Computed values

We ran HSE06 on interstitial Ni in monoclinic ZrO2 (P21/c) (remark: a lower state may be missing; less sure for a partly filled d or f shell; the host's gap may be too narrow; this method missed its lab check) and found that its transition level above valence band (+3/+2) is 0.53 eV, its transition level below conduction band (+3/+2) is 4.74 eV, its transition level above valence band (+2/+1) is 2.81 eV, its transition level below conduction band (+2/+1) is 2.46 eV, its transition level above valence band (+1/0) is 4.44 eV and its transition level below conduction band (+1/0) is 0.83 eV.
We ran HSE06 on antisite arsenic on the gallium sublattice in gallium arsenide (energetically preferred configuration in each charge state) and found that its transition level above valence band (+2/+1) is 0.47 eV, its pressure coefficient of the transition level's height above the valence band (+2/+1) is 9 meV/GPa and its pressure coefficient of the transition level's depth below the conduction band (+2/+1) is 108 meV/GPa.